the aqueous equilibrium [Sb(OH)4]⁻ + C2H4O2 ⇌ [Sb(C2H3O2)(OH)3]⁻ + H2O, ligand, in any protonation state: acetate; ωB97M-V/SMD//B3LYP-D4 with no outer waters (remark: not checked against measurements, and ωB97M-V/SMD's mean absolute error on binding constants is 8.1 log units); base-10 logarithm of the equilibrium constant at 25 °C 7.6; standard molar Gibbs energy of reaction at 25 °C -43.6 kJ/mol
reaction [TaF4(OH)(H2O)] + HF ⇌ [TaF5(H2O)2] in aqueous solution; ωB97M-V/SMD//B3LYP-D4 with 12 explicit outer waters plus a DLPNO-CCSD(T) correction found without them (remark: not checked against measurements, and ωB97M-V/SMD's mean absolute error on binding constants is 1.8 log units); base-10 logarithm of the equilibrium constant at 25 °C -0.8
aqueous equilibrium [Zr(OH)2(H2O)6]²⁺ + Cl⁻ + H⁺ ⇌ [ZrCl(OH)(H2O)6]²⁺ + H2O; ωB97M-V/SMD//B3LYP-D4 with 12 explicit outer waters plus a DLPNO-CCSD(T) correction found without them (remark: not checked against measurements, and ωB97M-V/SMD's mean absolute error on binding constants is 1.8 log units); base-10 logarithm of the equilibrium constant at 25 °C 0.6
complexation reaction [Ge(OH)4] + C3H4O4 ⇌ [Ge(C3H3O4)(OH)3] + H2O in aqueous medium, ligand, in any protonation state: malonate; DLPNO-CCSD(T)/CBS//B3LYP-D4 plus ωB97M-V/SMD solvation with no outer waters (remark: not checked against measurements, and ωB97M-V/SMD's mean absolute error on binding constants is 8.1 log units); base-10 logarithm of the equilibrium constant at 25 °C -2.6